Computed values

Formula, Space group, Case, Functional, Remark, Result, observed
InBP2 (11-20), No. 160, thickness t = 5.5 Å, PW91, doubtful: it includes the strain energy of another functional's geometry, surface formation energy 0.1 J/m2, -
RbSbF6, R-3, -, DFT-r2SCAN, -, formation energy -2.8 eV per atom, -
rock-salt PbSe, Fm-3m, "(001) surface, 15.5 Å film", DFT-r2SCAN, -, electron affinity χ 3.6 eV, PbSe (Fm-3m): electron affinity = 4.2 eV
B3N2P, No. 8, "Ge on the B site (Ge_B) (site 4 of 6), 1 out of 18", DFT-PBE, -, unit-cell edge length a 10.65 Å; lattice parameter b 2.798 Å; unit-cell parameter c 6.807 Å; mean separation between the doped site and its nearest neighbour (NN) 1.839 Å; relative change in mean atomic volume 4.298 %, -
Mo4Se4TeS3, -, sheet, DFT-PBEsol, doubtful: it includes the strain energy of another functional's geometry, enthalpy of mixing from the two-dimensional end members MoSeTe and MoSeS of the same structure type 16.91 meV atom⁻¹, -
ZrTiCoSi2, I-4m2, -, DFT-PBEsol, -, formation energy -0.7 eV per atom, -
ordered In0.25Ga0.25Al0.5N, No. 156, -, MACE-MPA-0 (machine-learned potential), -, volume 12 A^3/atom, -
WTeO6, R-3, "(10-10) surface, 4.4 Å film", HSEsol, -, calculated band gap 2.5 eV, -
VCoNiSi3, No. 160, -, DFT-PBEsol, -, bulk elastic modulus 190 GPa, -
ordered Sn0.5Ge0.4Si0.1, No. 8, -, DFT-PBEsol, -, DOS within ~0.4 eV of E_F 0.105 states/eV per atom, -
rock-salt CdO, -, "neutral O vacancy defect (Vac_O), cadmium-rich, 32 atoms/cell", DFT-PBE, doubtful, defect formation energy 0.5 eV, -
HfZrC2, P4/mmm, "(110) surface, 4.6 Å film", DFT-r2SCAN, doubtful, DOS within ~0.2 eV of E_F 0.061 states/eV per atom, -